Simulation summary

We ran the study of a defect in HSE06 (with r2SCAN's lattice and size correction) on a Ga-for-Mg substitution in MgGeWN₄ (space group No. 146) and found that its Ga donor level below the conduction band minimum (HSE06) is 0.55 eV and its deepest defect energy level above the VBM or below the CBM, whichever is closer (DFT-HSE06) is 0.55 eV.
When a Ga-for-Mg substitution in MgScReN₄ (space group No. 74) is calculated with the study of a defect in HSE06 (in r2SCAN's lattice), the Ga donor level below the conduction band minimum (HSE06) is 0.15 eV, the defect acceptor ionization energy EA − EV calculated with HSE06 is 2.65 eV and the deepest defect energy level above the VBM or below the CBM, whichever is closer (DFT-HSE06) is 0.15 eV.
We ran the study of a defect in HSE06 (on r2SCAN's structures) on a Ga-for-Mg substitution in Mg₃WN₄ (space group No. 31) and found that its Ga donor level below the conduction band minimum (HSE06) is 0.75 eV, its defect acceptor ionization energy EA − EV calculated with HSE06 is 4.50 eV and its deepest defect energy level above the VBM or below the CBM, whichever is closer (DFT-HSE06) is 0.75 eV.